Relaxed structures from a DFT study of Mn on Mo's site beside an adatom of H in free-standing monolayer 2H-MoSe2

They can include metastable forms and reference structures, such as a clean host or a free molecule. Learned potentials proposed many of the starting structures, and made any amorphous part.

A slab (HMnMo35Se72, charge -2, net moment 4 μB), relaxed in rev-vdW-DF2:
109
Lattice="19.8217 0 0 -9.9108 17.1661 0 0 0 19" pbc="T T F"
Se 3.318 1.916 7.199
Se 6.622 1.905 7.215
Se 9.923 1.903 7.237
Se -0.001 1.981 7.184
Se -1.659 4.794 7.218
Se 1.656 4.814 7.193
Se 4.96 4.783 7.215
Se 8.266 4.772 7.232
Se 11.571 4.766 7.247
Se -3.305 7.634 7.24
Se -0.003 7.646 7.23
Se 3.302 7.648 7.225
Se 6.61 7.642 7.237
Se 9.913 7.638 7.246
Se 13.217 7.631 7.247
Se -4.952 10.487 7.24
Se -1.651 10.491 7.233
Se 1.65 10.498 7.236
Se 4.948 10.498 7.247
Se -6.589 13.332 7.218
Se -3.291 13.34 7.23
Se 0.006 13.346 7.236
Se -8.195 16.174 7.184
Se -4.913 16.193 7.193
Se -1.636 16.202 7.225
Se 1.654 16.202 7.247
Se 13.224 1.894 7.265
Se 16.514 1.866 7.289
Se 14.872 4.759 7.256
Se 8.252 10.505 7.265
Se 11.557 10.501 7.256
Se 3.306 13.353 7.267
Se 6.595 13.359 7.274
Se 9.873 13.368 7.289
Se 4.956 16.197 7.274
Se 8.347 16.263 7.521
Mn 0.355 0.204 8.774
Mo -1.681 2.924 8.903
Mo 1.686 2.931 8.859
Mo 4.966 2.867 8.874
Mo 8.264 2.859 8.897
Mo 11.562 2.857 8.918
Mo 14.866 2.862 8.939
Mo -3.292 5.737 8.916
Mo 0.003 5.738 8.894
Mo 3.3 5.741 8.888
Mo 6.608 5.727 8.897
Mo 9.913 5.723 8.91
Mo 13.219 5.726 8.918
Mo -4.95 8.586 8.916
Mo -1.652 8.592 8.908
Mo 1.649 8.592 8.903
Mo 4.948 8.584 8.909
Mo 8.256 8.584 8.918
Mo 11.568 8.585 8.918
Mo -6.588 11.447 8.916
Mo -3.296 11.439 8.908
Mo -0.004 11.442 8.911
Mo 3.29 11.436 8.924
Mo 6.576 11.437 8.938
Mo 9.912 11.443 8.939
Mo -8.219 14.249 8.903
Mo -4.94 14.3 8.894
Mo -1.645 14.298 8.903
Mo 1.638 14.297 8.924
Mo 3.282 17.143 8.938
Mo -6.53 17.16 8.859
Mo -3.289 17.154 8.888
Mo -0.003 17.16 8.909
Mo 8.198 14.212 9.007
Mo 4.938 14.295 8.961
Mo 6.496 17.159 9.007
Se 0.02 1.887 10.491
Se 3.307 1.909 10.526
Se -8.266 16.24 10.492
Se 6.602 1.905 10.555
Se 9.902 1.905 10.578
Se 13.204 1.906 10.599
Se 16.532 1.94 10.613
Se -1.634 4.791 10.592
Se 1.659 4.78 10.567
Se 4.951 4.764 10.555
Se 8.253 4.765 10.569
Se 11.562 4.769 10.584
Se 14.872 4.781 10.593
Se -3.297 7.637 10.587
Se 0.002 7.634 10.573
Se 3.296 7.626 10.574
Se 6.601 7.623 10.578
Se 9.911 7.629 10.584
Se 13.22 7.632 10.588
Se -4.945 10.492 10.587
Se -1.652 10.49 10.585
Se 1.638 10.483 10.588
Se 4.931 10.468 10.598
Se 8.253 10.482 10.599
Se 11.577 10.489 10.593
Se -0.013 13.343 10.588
Se 3.272 13.333 10.606
Se 9.946 13.347 10.613
Se -6.579 13.356 10.591
Se -3.299 13.351 10.573
Se -4.942 16.213 10.567
Se -1.658 16.208 10.574
Se 1.62 16.203 10.598
Se 6.55 13.29 10.658
Se 4.873 16.194 10.659
Se 8.206 16.182 10.695
H 7.324 15.672 11.816
